DFT results

| Crystal | Symmetry | Functional | Result | experiment |
|---|---|---|---|---|
| RbSb4F13 | I4/m | r²SCAN+rVV10 shifted to the HSE06 gap | refractive index at 589 nm (across c) 1.68; refractive index at 589 nm (along c) 1.70 | - |
| CuWO4 | P-1 | r²SCAN shifted to the HSE06 gap | refractive index at 589 nm (at 23° from a) 1.96; refractive index at 589 nm (at 55° from c) 2.09; refractive index at 589 nm (at 35° from c) 2.14 | - |
| NpLa3O6Cl3 | P6_3/m | r²SCAN shifted to the HSE06 gap | refractive index at 589 nm (across c) 2.11; refractive index at 589 nm (along c) 2.18 | - |
| KH2PO4 | P2_1/c | r²SCAN shifted to the HSE06 gap | refractive index at 589 nm (at 7° from a) 1.51; refractive index at 589 nm (nearly perpendicular to the ab plane) 1.53; refractive index at 589 nm (along b) 1.54 | KH2PO4 (KDP, I-42d): refractive index 1.5074 (single crystal, at 633 nm, in the basal plane) |
| KAsIF3 | P-1 | r²SCAN shifted to the HSE06 gap | refractive index at 589 nm (at 53° from a) 1.70; refractive index at 589 nm (at 29° from c) 1.90; refractive index at 589 nm (at 14° from b) 1.94 | - |
| SeO2 | P41212 | r²SCAN shifted to the HSE06 gap | refractive index at 589 nm (across c) 2.17; refractive index at 589 nm (along c) 2.30 | SeO2 (P42/mbc): refractive index 1.76 (at 589 nm, in the basal plane), refractive index 1.76 (at 589 nm) |
| Tc3CrLi2O8 | R3m | r²SCAN+U shifted to the HSE06 gap | refractive index at 589 nm (across c) 2.87; refractive index at 589 nm (along c) 2.37 | - |
| CuCs2Cl4 | Pnma | r²SCAN+rVV10 shifted to the HSE06 gap | refractive index at 589 nm (along a) 1.72; refractive index at 589 nm (along b) 1.82; refractive index at 589 nm (along c) 1.71 | refractive index 1.648 (at 589 nm, middle principal value), refractive index 1.625 (at 589 nm, least principal value) |
| BaLiKF4 | Cmcm | r²SCAN shifted to the HSE06 gap | refractive index at 589 nm (along a) 1.49; refractive index at 589 nm (along b) 1.50; refractive index at 589 nm (along c) 1.49 | - |
| 4BS (Pb5O8S) | - | r²SCAN shifted to the HSE06 gap | refractive index at 589 nm (along b) 2.19; refractive index at 589 nm (at 14° from c) 2.22; refractive index at 589 nm (at 13° from a) 2.23 | - |
| SrHgGeSe4 | Ama2 | r²SCAN+rVV10 shifted to the HSE06 gap | refractive index at 589 nm (along a) 2.73; refractive index at 589 nm (along b) 2.79; refractive index at 589 nm (along c) 3.10 | - |